First-principles data

We ran PBEsol on HSE06 geometries on a vacancy of O next to a vacancy of Zr in monoclinic ZrO2 (space group P21/c) (charge -1, spin 1/2, on the O site with 3 Zr at a mean 2.09 Å, about C1 symmetry, nucleus: Zr with 7 O at 2.05 to 2.27 Å, 4.63 Å from the atom with the most spin) (remark: this charge is never the stable one; the isotropic part is numerically unsure by about 3 MHz; the isotropic part lacks core polarization) and found that its ⁹¹Zr isotropic hyperfine coupling constant is -1.67 MHz.